When the (10-10) surface of CaBi (space group P63/mmc) (8.4 Å film) is calculated with r2SCAN, the surface energy is 0.5 J/m².